Crystal, Symmetry, Case, Method, Calculated Eg [eV]
CdHfO3, #63, -, DD-r2SCANH, 5.02
K2MgZnF6, Fm-3m, -, DFT-LDA, 5.67
La2CoNiSe6, #148, -, HISS+SOC, 0.00
Cd4ZnS5, #119, -, B1WC, 2.12
NiSnF6, R-3, at 10 GPa, DFT (PBEsol), 1.57
stannite Cu2CdSiTe4, #121, "(110) biaxial strain, ε∥ = +3%, ε⊥ = 0", HSE06 hybrid DFT, 1.05
MgLuNO, #123, using the MgScNO cell parameters, HSE12s, 1.79
CaLu2AlO, #123, -, r2SCAN meta-GGA, 0.00